{"compound": "GaN(0001) with three OH and one H2O per four surface Ga atoms (one adsorbate on each)", "system": "band of the Ga-O stretch of OH bonded to Ga (mixed with the torsion of OH bonded to Ga; 10 modes per cell), cell area 1.0 nm²", "method": "GGA-PBEsol", "remark": "the slab has an unscreened polarization field; another conformer than in r2SCAN+rVV10", "harmonic wavenumber (intensity-weighted mean) [cm-1]": 580}
{"compound": "aluminium nitride", "system": "N-Si pair (N(i)–Si(Al)), charge 0, Cs symmetry, local vibrational mode: the 2nd highest of 2", "method": "PBEsol at r²SCAN's lattice", "remark": "may lie within the host's longitudinal optical band", "harmonic wavenumber [cm-1]": 891}
{"compound": "a-SiO2 with 4.1 surface OH sites per nm²", "system": "band of the umbrella of CH3 bonded to N (one mode per cell) at the reacting site after the step O-H* + (O)2Hf(NEtMe)2* → (O)3Hf(NEtMe)* + HNEtMe (earlier: Hf(NEtMe)4 binds at O-H and loses NEtMe as HNEtMe, then the grafted group loses NEtMe as HNEtMe to another O-H), cell area 1.5 nm²", "method": "GGA-PBEsol", "remark": "such values missed their lab check in r2SCAN+rVV10; one small patch, and a learned potential made the glass; the product may have lower forms", "harmonic wavenumber [cm-1]": 1376}
{"compound": "germanium", "system": "N-C pair (N(Ge)–C(Ge)), at the measured lattice, charge -3, C1 symmetry, local vibrational mode: the 3rd highest of 5, mainly a stretch of Ge-N", "method": "r²SCAN", "harmonic wavenumber [cm-1]": 534, "harmonic wavenumber (64-site cell, one k-point) [cm-1]": 517, "harmonic wavenumber (¹⁵N in place of ¹⁴N at the defect's N) [cm-1]": 525, "harmonic wavenumber (¹³C in place of ¹²C at the defect's C) [cm-1]": 527}
{"compound": "GaAs(100)-(2×2), ending in As-S pairs", "system": "band of the As-S stretch of S bonded to As and two Ga (one mode per cell), cell area 1.3 nm²", "method": "rev-vdW-DF2", "harmonic wavenumber [cm-1]": 289}
{"compound": "hydroxylated (-111) surface of monoclinic HfO2 with 2.3 terminal OH/nm² and 2.3 bridging OH/nm²", "system": "band of the antisymmetric C-H stretch of CH2 bonded to two C (one mode per cell) at the reacting site after the step O-H* + Ru(EtCp)(dmpd) → O-Ru(EtCp)* + Hdmpd (dmpd = 2,4-dimethylpentadienyl), cell area 1.3 nm²", "method": "r²SCAN+rVV10", "remark": "such values missed their lab check in r2SCAN+rVV10; the product may have lower forms", "harmonic wavenumber [cm-1]": 3040, "anharmonic wavenumber (Morse estimate) [cm-1]": 2909, "harmonic wavenumber with D in place of H [cm-1]": 2249}
{"compound": "4H-carborundum", "system": "Si-Si pair (Si(C)–Si(C)), 4H polytype, charge +1, Cs symmetry, local vibrational mode: the 2nd highest of 3, in a phonon gap", "method": "PBEsol at r²SCAN's lattice", "remark": "its lab check passed, but had no case like this", "harmonic wavenumber [cm-1]": 643}
{"compound": "c-boron monoarsenide", "system": "H-As pair (H(i)–As(B)), charge -1, C3v symmetry, local vibrational mode: the highest of 2, mainly a stretch of As-H", "method": "r²SCAN", "harmonic wavenumber [cm-1]": 1855, "harmonic wavenumber (64-site cell, one k-point) [cm-1]": 1824, "harmonic wavenumber (D in place of the defect's H) [cm-1]": 1317}
{"compound": "hydroxyl-terminated α-Al2O3(0001) (15.3 μ-OH/nm²)", "system": "gain peak (mostly the symmetric C-H stretch of CH2 bonded to two C) in the infrared difference spectrum (after less before, reacting groups only, field normal to the surface, 20 cm-1 line width) of the step Ru(chd)(CO)3 → Ru(chd)(CO)2* + CO (chd = 1,3-cyclohexadiene), cell area 1.4 nm²", "method": "r²SCAN+rVV10", "remark": "such values missed their lab check in r2SCAN+rVV10; the product may have lower forms", "harmonic wavenumber [cm-1]": 2999}
{"compound": "Si(100)-p(2×2) (clean, buckled dimers)", "system": "band of the Si-N stretch of N bonded to two C and Si (mixed with the N-C stretch of CH3 bonded to N; one mode per cell) at the reacting site after the step Hf(NEtMe)4 → Hf(NEtMe)3* + NEtMe*, cell area 1.2 nm²", "method": "r²SCAN+rVV10", "remark": "the product may have lower forms", "harmonic wavenumber [cm-1]": 671, "harmonic wavenumber with D in place of H [cm-1]": 612}
{"compound": "adsorbate-free Mo(110)", "system": "band of the in-plane vibration of H bonded to three Mo (mixed with the up-and-down vibration of H bonded to three Mo; 2 modes per cell) at the reacting site after the step OMe* → H2C=O* + H* (earlier: OMe is adsorbed alone), cell area 1.1 nm²", "method": "rev-vdW-DF2", "remark": "such values missed their lab check in r2SCAN+rVV10; the product may have lower forms", "harmonic wavenumber (intensity-weighted mean) [cm-1]": 797}
{"compound": "adsorbate-free Ru(0001)", "system": "band of the W-C stretch of C bonded to O and W (mixed with the skeletal bend at C bonded to O and Ru; 2 modes per cell) at the reacting site after the step W(CO)5* → W(CO)4* + CO* (earlier: W(CO)6 dissociates at its bond to CO), cell area 1.0 nm²", "method": "GGA-PBEsol", "remark": "such values missed their lab check in r2SCAN+rVV10; the product may have lower forms", "harmonic wavenumber (intensity-weighted mean) [cm-1]": 432}
{"compound": "ordered Hf0.5Zr0.5O2", "space_group": "Pc", "system": "Sr-Si pair (Sr(Hf)–Si(Hf)), polar orthorhombic phase, Hf and Zr in alternate (001) planes, charge -2, C1 symmetry, local vibrational mode: the 2nd highest of 3", "method": "PBEsol at r²SCAN's lattice", "remark": "its lab check passed, but had no case like this", "harmonic wavenumber [cm-1]": 806}
{"compound": "β-Si3N4(0001) surface terminated with 6.0 NH2 and 6.0 NH per nm²", "system": "band of the antisymmetric N-H stretch of NH2 bonded to Si (one mode per cell) at the reacting site after the step N-H* + HfBr4 → N-HfBr3* + HBr, cell area 1.5 nm²", "method": "GGA-PBEsol", "remark": "such values missed their lab check in r2SCAN+rVV10; the product may have lower forms", "harmonic wavenumber [cm-1]": 3507}
{"compound": "zinc-blende ZnSe", "space_group": "F-43m", "system": "Cl on Se's site next to N on Se's site, charge 0, Cs symmetry, local vibrational mode: the 2nd highest of 4", "method": "r²SCAN", "harmonic wavenumber [cm-1]": 545, "harmonic wavenumber (64-site cell, one k-point) [cm-1]": 549, "harmonic wavenumber (¹⁵N in place of ¹⁴N at the defect's N) [cm-1]": 528}
{"compound": "cubic diamond (carbon)", "system": "H-S pair (H(i)–S(C)), charge 0, Cs symmetry, local vibrational mode: the highest of 3, mainly a stretch of S-H", "method": "PBEsol at r²SCAN's lattice", "harmonic wavenumber [cm-1]": 3003}
{"compound": "bare Rh(111)", "system": "band of the symmetric Rh-N stretch of N bonded to two C and two Rh (mixed with the motion of the slab's own bonds; one mode per cell) at the reacting site after the step SiMe3(NMe2) → SiMe3* + NMe2*, 1.0 nm² cell", "method": "r²SCAN+rVV10", "remark": "such values missed their lab check in r2SCAN+rVV10; the product may have lower forms", "harmonic wavenumber [cm-1]": 315, "harmonic wavenumber with D in place of H [cm-1]": 290}
{"compound": "2H-WS2", "space_group": "P63/mmc", "system": "vacancy of S next to interstitial H, 2H polytype, at the measured lattice, charge -1, C3v symmetry, local vibrational mode: the highest of 2", "method": "HSE", "remark": "the ground state's spin is unsure", "harmonic wavenumber [cm-1]": 1198}
{"compound": "adsorbate-free Ag(111)", "system": "band of the rock of CH3 bonded to Si (mixed with the antisymmetric Si-C stretch of CH3 bonded to Si; the 3rd highest in wavenumber of 3 such; 2 modes per cell) at the reacting site after the step SiMe3(NMe2) → SiMe3* + NMe2*, cell area 1.2 nm²", "method": "r²SCAN+rVV10", "remark": "such values missed their lab check in r2SCAN+rVV10; the product may have lower forms", "harmonic wavenumber (intensity-weighted mean) [cm-1]": 677, "harmonic wavenumber with D in place of H [cm-1]": 517}
{"compound": "pristine rutile TiO2(110) surface", "system": "band of the Mo-O stretch of O bonded to Mo and Ti (mixed with the symmetric Mo-O stretch of O bonded to Mo and two Ti; one mode per cell) at the reacting site after the step MoO2Cl2 → MoO2Cl* + Cl*, cell area 1.1 nm²", "method": "GGA-PBEsol", "remark": "such values missed their lab check in r2SCAN+rVV10; the product may have lower forms", "harmonic wavenumber [cm-1]": 751}
{"compound": "hydroxylated (0001) face of La2O3 in the hexagonal phase with an areal density of 10.0 OH per nm²", "system": "band of the bend of OH bonded to Hf and two La (the highest in wavenumber of 3 such; one mode per cell) at the reacting site before the step O-H* + O-HfCl3* → (O)2HfCl2* + HCl (earlier: HfCl4 binds at O-H and loses Cl as HCl), cell area 1.2 nm²", "method": "GGA-PBEsol", "remark": "such values missed their lab check in r2SCAN+rVV10; one of several forms of this termination", "harmonic wavenumber [cm-1]": 820}
{"compound": "cubic yttrium sesquioxide", "system": "O-H pair (O(i)–H(i)), charge -1, C1 symmetry, local vibrational mode: the 2nd highest of 5, a bend or wag of H across its bond to O", "method": "r²SCAN", "harmonic wavenumber [cm-1]": 1684, "harmonic wavenumber (D in place of the defect's H) [cm-1]": 1195}
{"compound": "monoclinic zirconium(IV) oxide", "system": "Ge-C pair (Ge(Zr)–C(O)), charge +2, at a 3-fold site of O, C1 symmetry, local vibrational mode: the 2nd highest of 2", "method": "HSE06 at r²SCAN's lattice", "remark": "its lab check passed, but had no case like this", "harmonic wavenumber [cm-1]": 1392}
{"compound": "BN", "space_group": "F-43m", "system": "C on B's site next to interstitial H, charge -2, C1 but nearly Cs symmetry, local vibrational mode: the 3rd highest of 3, a bend or wag of H across its bond to C", "method": "HSE06 at r²SCAN's lattice", "harmonic wavenumber [cm-1]": 1439}
{"compound": "rhombohedral lanthanum aluminium oxide", "space_group": "R-3c", "system": "N-Mg pair (N(O)–Mg(Al)), charge +4, C1 symmetry, further mode above the host's phonon bands: the highest of 2, largest on an O with 2 Al and 2 La as neighbours", "method": "r²SCAN", "harmonic wavenumber [cm-1]": 847}
{"compound": "2H-tungsten(IV) selenide", "space_group": "P63/mmc", "system": "H-vacancy pair (H(i)–Va(Se)), 2H polytype, at the measured lattice, charge 0, Cs symmetry, local vibrational mode: the highest of 3", "method": "r²SCAN", "harmonic wavenumber [cm-1]": 1199, "harmonic wavenumber (D in place of the defect's H) [cm-1]": 850}
{"compound": "adsorbate-free Ir(111)", "system": "band of the skeletal bend at CH bonded to two C and Ru (the lower in wavenumber of 2 such; 3 modes per cell) at the reacting site after the step Ru(EtCp)2 → C14H17Ru* + H* (Ru(EtCp)2 dissociates at a C-H bond of an ethyl's CH3), cell area 1.0 nm²", "method": "GGA-PBEsol", "remark": "such values missed their lab check in r2SCAN+rVV10; the product may have lower forms", "harmonic wavenumber (intensity-weighted mean) [cm-1]": 582}
{"compound": "a-InGaZnO4 with 6.9 surface OH sites per nm²", "system": "band of the Ti-Cl stretch of Cl bonded to Ti (mixed with the Ti-Cl stretch of Cl bonded to Ga and Ti; Zn-O stretch of OH bonded to two Zn; the lower in wavenumber of 2 such; one mode per cell) at the reacting site after the step O-H* + TiCl4 → O-TiCl3* + HCl, cell area 1.2 nm²", "method": "rev-vdW-DF2", "remark": "such values missed their lab check in r2SCAN+rVV10; one small patch, and a learned potential made the glass; the product may have lower forms; less sure, as it couples to atoms that were held", "harmonic wavenumber [cm-1]": 372}